Calculated properties

Within DFT (PBEsol), TaPd₂Au (I4/mmm, no. 139) is found to have a lowest optical phonon at the zone centre (negative if imaginary) of 114.7 cm⁻¹.
Within DFT (PBEsol), CaSbO₃ (R3̄, no. 148) is found to have a lowest optical phonon at the zone centre (negative if imaginary) of 134.7 cm⁻¹, a mean electronic relative permittivity of 5.754, an onset of strong absorption (10 per μm) of 2.024 eV, a reflectance at 589 nm of 30.85 %, a refractive index at 589 nm of 3.322 and an extinction coefficient at 589 nm of 0.733.
La2Ni4GeSb3 (P-4m2) was studied in SevenNet-0 (machine-learned potential), where its lowest optical phonon at the zone centre (negative if imaginary) equals -30.82 cm⁻¹.
Within MACE-MPA-0 (machine-learned potential), RuCo₂CuAl₄ (R3̄m, no. 166) is found to have a lowest optical phonon at the zone centre (negative if imaginary) of 108.9 cm⁻¹.
LuRuZn₄ (F4̄3m, no. 216) was studied in PET-OMAD-S (machine-learned potential), where its lowest optical phonon at the zone centre (negative if imaginary) equals 82.06 cm⁻¹.
Mg₂Pt₉Pd (P4/mmm, no. 123) was studied in PET-OMat-S (machine-learned potential), where its lowest optical phonon at the zone centre (negative if imaginary) equals 53.14 cm⁻¹.
Within PET-MAD-S 1.6 (machine-learned potential), GaB₄N₃P₂ (R3m, no. 160) is found to have a lowest optical phonon at the zone centre (negative if imaginary) of 131.2 cm⁻¹.
Within DFT (PBEsol), BaCu₂GeS₄ (I222, no. 23) is found to have a lowest optical phonon at the zone centre (negative if imaginary) of -42.17 cm⁻¹.
Within DFT (PBEsol), Ag₃Mn₃VTe₈ (R3̄m, no. 166) is found to have a lowest optical phonon at the zone centre (negative if imaginary) of 22.21 cm⁻¹.
Within PET-OMAD-S (machine-learned potential), Hf6GaSi (P-6m2) is found to have a lowest optical phonon at the zone centre (negative if imaginary) of 64.60 cm⁻¹.
Within rev-vdW-DF2, Sn2N2BrI (Pmm2) is found to have a lowest optical phonon at the zone centre (negative if imaginary) of 43.07 cm⁻¹.
xenon difluoride (I4/mmm, no. 139) (pressurized to 8 GPa) was studied in r2SCAN+D3(BJ), where its lowest optical phonon at the zone centre (negative if imaginary) equals 198.7 cm⁻¹.
Ca₂VInAl₂S₈ (P4̄2m, no. 111) was studied in PET-OMat-S (machine-learned potential), where its lowest optical phonon at the zone centre (negative if imaginary) equals 68.38 cm⁻¹.
Within SevenNet-0 (machine-learned potential), Pt2Cu3Au3 (Pm) (Pm order with 43% unlike pairs) is found to have a lowest optical phonon at the zone centre (negative if imaginary) of 26.80 cm⁻¹.
ordered Hf₀.₅Zr₁.₅ZnAl₃ (R3m, no. 160) was studied in PET-OMat-S (machine-learned potential), where its lowest optical phonon at the zone centre (negative if imaginary) equals 103.7 cm⁻¹.
Ti₅Ir (Cmmm, no. 65) was studied in DFT (PBEsol), where its lowest optical phonon at the zone centre (negative if imaginary) equals -48.70 cm⁻¹.
Within MACE-MPA-0 (machine-learned potential), Al5P2As3 (Imm2) is found to have a lowest optical phonon at the zone centre (negative if imaginary) of 80.92 cm⁻¹.
Within DFT (PBEsol), Ta2Mn2FeAl (Cmcm) is found to have a lowest optical phonon at the zone centre (negative if imaginary) of 73.68 cm⁻¹.
ZrGaNi₆ (P4/mmm, no. 123) was studied in hybrid DFT (HSE06), where its lowest optical phonon at the zone centre (negative if imaginary) equals 127.7 cm⁻¹.
Within MACE-MPA-0 (machine-learned potential), Nb₃SnGe₅ (C2, no. 5) is found to have a lowest optical phonon at the zone centre (negative if imaginary) of 104.3 cm⁻¹.
Within hybrid DFT (HSE06), Li2MgY3S6 (C2/m) is found to have a lowest optical phonon at the zone centre (negative if imaginary) of 105.4 cm⁻¹.
Within MACE-MPA-0 (machine-learned potential), Rh₄PdNi (Amm2, no. 38) is found to have a lowest optical phonon at the zone centre (negative if imaginary) of 82.12 cm⁻¹.
BeHgZn₃Se₅ (Imm2, no. 44) was studied in DFT (PBEsol), where its lowest optical phonon at the zone centre (negative if imaginary) equals 23.46 cm⁻¹.
Within DFT (PBEsol), PdNiIn₂Bi (P3m1, no. 156) is found to have a lowest optical phonon at the zone centre (negative if imaginary) of 65.40 cm⁻¹.
Within PET-MAD-S 1.6 (machine-learned potential), Al₇Bi₃As₂Sb₂ (R3m, no. 160) is found to have a lowest optical phonon at the zone centre (negative if imaginary) of 26.26 cm⁻¹.
HgInAsS (R3m, no. 160) was studied in DFT (PBEsol), where its lowest optical phonon at the zone centre (negative if imaginary) equals 27.98 cm⁻¹.
Within DFT (PBEsol), PaRu₂In (Fm3̄m, no. 225) (+0.8% isotropic strain within the (001) plane) is found to have a lowest optical phonon at the zone centre (negative if imaginary) of 95.16 cm⁻¹.
Ag2Cu7 (Immm) was studied in EAM (force field), where its lowest optical phonon at the zone centre (negative if imaginary) equals 49.11 cm⁻¹.
Within DFT (LDA), Ag₂HgSiS₂Se₂ (Fmm2, no. 42) is found to have a lowest optical phonon at the zone centre (negative if imaginary) of 16.44 cm⁻¹.
Hg₄AgAl₃ (P4/mmm, no. 123) was studied in DFT (PBEsol), where its lowest optical phonon at the zone centre (negative if imaginary) equals -28.75 cm⁻¹.
Within DFT (r2SCAN), ordered Ga₀.₈Al₀.₂As (I4̄, no. 82) (+1.5% isotropic strain within the (001) plane) is found to have a lowest optical phonon at the zone centre (negative if imaginary) of 96.38 cm⁻¹.
Within EAM (force field), MgTaCo₆ (P4/mmm, no. 123) is found to have a lowest optical phonon at the zone centre (negative if imaginary) of 82.26 cm⁻¹.